## SbScO3 (#160)
r2SCAN meta-GGA results
bulk modulus K: 88 GPa

## Cs2NiBrCl5 (#107)
DFT-LDA results
bulk modulus K: 19 GPa

## InAlBi2 (#122)
GGA-PBEsol results
bulk modulus K: 39 GPa

## Ti4AgZn (#123)
r2SCAN meta-GGA results
bulk modulus K: 122 GPa

## Ti4AgAl5 (#123)
PET-MAD-S 1.6 (machine-learned potential) results
bulk modulus K: 107 GPa

## La3Pd2NiSn3 (#189)
SevenNet-0 (machine-learned potential) results
bulk modulus K: 84 GPa

## ZrMn6AlSn5 (P-6m2)
r2SCAN meta-GGA results
remark: doubtful
bulk modulus K: 72 GPa

## Ga2Al10As3P5Sb4 (#8)
PET-MAD-S 1.6 (machine-learned potential) results
bulk modulus K: 65 GPa

## Hf4AuGaN2 (#187)
GGA-PBEsol results
bulk modulus K: 179 GPa

## La3Pt4Ge2 (#12)
GGA-PBEsol results
bulk modulus K: 104 GPa

## Ca2Rh2SnSiN2 (#11)
PET-OMAD-S (machine-learned potential) results
bulk modulus K: 93 GPa

## CsBiSTe (#160)
HSE06 hybrid DFT results
bulk modulus K: 31 GPa